Computed values

Calculations on a substitutional hydrogen impurity at the oxygen site in monoclinic zirconia (3-fold O site, q = -1) with DFT-r2SCAN (remark: sensitive to a small gap between the defect's levels) yield a stretching force constant between H and Zr (the nearest Zr) of 2.0 eV/Å², a stretching force constant between H and Zr (the 2nd nearest Zr) of 2.2 eV/Å², a stretching force constant between H and Zr (the 3rd nearest Zr) of 0.8 eV/Å², a stretching force constant between H and O (the nearest O) of 1.5 eV/Å² and a stretching force constant between H and O (the 2nd nearest O) of 0.9 eV/Å².